DFT results

- NH2-treated Si dangling bond (N3 back-bonded) near the Si3N4/GaN interface on the polar faces, interface 2, GaN (000-1) (N face)/amorphous Si3N4, d = 1.0 Å into the Si3N4: HISS (remark: one site in one model; a metastable level in HSE06; a lower structure may be missing; the carrier is trapped on other atoms nearby; the same calculation in HSE06 missed its lab check) +1/0 trap level above the GaN valence band edge 1.23 eV
- V_Ga near the interface of SiO2 on the polar faces of GaN, depth 3.9 Å in GaN, interface 2 = N-polar (000-1) GaN meeting SiO2, 4 N nearest neighbours: DFT-r2SCAN (remark: one site in one model; not converged with the cell's size; an unsure charge correction; the same calculation in HSE06 missed its lab check) -2/-3 trap level above the GaN valence band edge 1.62 eV